Computed values

gaseous CoF(OH), name: fluoro(hydroxo)cobalt; ωB97X-D3(BJ); E_ZPE: 0.384 eV